First-principles data

formula	case	theory	remark	equilibrium charge state with E_F = E_VBM of Si0.25Ge0.75 [e]	thermodynamically stable charge state at E_F = E_CBM in Si0.25Ge0.75 [e]
V_Ge near the interface of SiO2 on strain-relaxed Si0.25Ge0.75(001)	9.0 Å into the Si0.25Ge0.75 from interface 2, at a site bonded to 3 Ge + 1 Si	HISS	one site in one model; shallow levels aren't counted; a nearby site is lower; a lower state of another sort isn't counted	1	-3